Mg at the Σ5 (001) twist boundary in face-centred cubic Cu, substitutional at the most open Cu site, one solute per 0.64 nm² / DFT (r2SCAN) (remark: this method missed its lab check) / dopant or impurity segregation energy, bulk Cu substitutional site as zero (negative if trapped) -0.47 eV